Calculated properties

[r²SCAN] Sr3BiO5 [C2/c]: ρ_calc = 6.02 g/cm³, ΔE vs. competing phases = 59 meV per atom, atomisation energy per atom = 4.82 eV atom⁻¹
[r²SCAN] Y4InN5 [P4/mmm]: ρ_calc = 5.30 g/cm³, ΔE vs. competing phases = 208 meV per atom, atomisation energy per atom = 5.66 eV atom⁻¹
[r²SCAN] Ti2MoAl [Fm-3m]: ρ_calc = 5.72 g/cm³, ΔE vs. competing phases = 7 meV per atom, atomisation energy per atom = 5.00 eV atom⁻¹, DOS at EF = 0.74 per eV per atom
[r²SCAN] ScNi4Al3 [R-3m]: ρ_calc = 5.91 g/cm³, ΔE vs. competing phases = 27 meV per atom, atomisation energy per atom = 4.80 eV atom⁻¹, DOS at EF = 0.43 per eV per atom
[r²SCAN] V3GeH [P42/mmc]: ρ_calc = 6.77 g/cm³, ΔE vs. competing phases = -23 meV per atom, atomisation energy per atom = 4.43 eV atom⁻¹, DOS at EF = 0.27 per eV per atom
[r²SCAN] Ag2IrWO6 [P21/m]: ρ_calc = 7.37 g/cm³, ΔE vs. competing phases = 126 meV per atom, atomisation energy per atom = 4.93 eV atom⁻¹
[r²SCAN] SrZn2MoN4 [Pnma]: ρ_calc = 5.56 g/cm³, ΔE vs. competing phases = 9 meV per atom, atomisation energy per atom = 4.29 eV atom⁻¹
[r²SCAN] Heusler ScPd2Al [Fm-3m]: ρ_calc = 7.41 g/cm³, ΔE vs. competing phases = -34 meV per atom, atomisation energy per atom = 4.92 eV atom⁻¹, DOS at EF = 0.46 per eV per atom
[r²SCAN] Rb3CdO2(NO3) [C2/c]: ρ_calc = 3.95 g/cm³, ΔE vs. competing phases = 48 meV per atom, atomisation energy per atom = 3.33 eV atom⁻¹
[r²SCAN] Co4Sn5 [P-3m1]: ρ_calc = 6.07 g/cm³, ΔE vs. competing phases = 71 meV per atom, atomisation energy per atom = 3.84 eV atom⁻¹, DOS at EF = 0.41 per eV per atom
[r2SCAN+rVV10] LiPb4MnTa5S11 [R3m]: ρ_calc = 8.05 g/cm³, ΔE vs. competing phases = 23 meV per atom, atomisation energy per atom = 5.32 eV atom⁻¹, DOS at EF = 0.24 per eV per atom
[r²SCAN] Zn4B6O13 [I-43m]: ρ_calc = 4.26 g/cm³, ΔE vs. competing phases = -32 meV per atom, atomisation energy per atom = 5.74 eV atom⁻¹
[r²SCAN] BaSm2CuO5 [P4/mbm]: ρ_calc = 7.60 g/cm³, ΔE vs. competing phases = -22 meV per atom
[r²SCAN] BaY2Mg2C3 [P-1]: ρ_calc = 3.53 g/cm³, ΔE vs. competing phases = 84 meV per atom, atomisation energy per atom = 4.81 eV atom⁻¹, DOS at EF = 0.40 per eV per atom
[r²SCAN] ScPdB [Pmmm]: ρ_calc = 6.71 g/cm³, ΔE vs. competing phases = 72 meV per atom, atomisation energy per atom = 5.61 eV atom⁻¹, DOS at EF = 0.37 per eV per atom
[r²SCAN] TaB6 [P-3m1]: ρ_calc = 7.29 g/cm³, ΔE vs. competing phases = 208 meV per atom, atomisation energy per atom = 6.58 eV atom⁻¹, DOS at EF = 0.16 per eV per atom
[r2SCAN+U] Al4Mo6O15 [R-3c]: ρ_calc = 5.86 g/cm³, ΔE vs. competing phases = 38 meV per atom
[r²SCAN] Sr2Ga3Si4 [P21/m]: ρ_calc = 4.18 g/cm³, ΔE vs. competing phases = 79 meV per atom, atomisation energy per atom = 3.75 eV atom⁻¹, DOS at EF = 0.12 per eV per atom
[r²SCAN] CoGaAl2 [P63/mmc]: ρ_calc = 5.49 g/cm³, atomisation energy per atom = 3.98 eV atom⁻¹, DOS at EF = 0.191 per eV per atom
[r²SCAN] Mg3(BO3)2 [R-3c]: ρ_calc = 3.12 g/cm³, ΔE vs. competing phases = 172 meV per atom, atomisation energy per atom = 5.85 eV atom⁻¹; vs experimental value: Mg3(BO3)2 (kotoite, Pnnm): density 3.11 g/cm³
[r²SCAN] Na4HgNiO3 [P4/mmm]: ρ_calc = 4.73 g/cm³, ΔE vs. competing phases = 88 meV per atom, atomisation energy per atom = 3.13 eV atom⁻¹
[r2SCAN+rVV10] Cu3NbTe4 [P3m1]: ρ_calc = 6.77 g/cm³, ΔE vs. competing phases = 243 meV per atom, atomisation energy per atom = 3.73 eV atom⁻¹, DOS at EF = 0.63 per eV per atom
[r²SCAN] Mg2O [P21/m]: ρ_calc = 2.64 g/cm³, ΔE vs. competing phases = 57 meV per atom, atomisation energy per atom = 4.01 eV atom⁻¹, DOS at EF = 0.13 per eV per atom
[r2SCAN+rVV10] Co3Sn3As4 [P21/c]: ρ_calc = 7.93 g/cm³, ΔE vs. competing phases = 84 meV per atom, atomisation energy per atom = 3.86 eV atom⁻¹, DOS at EF = 0.33 per eV per atom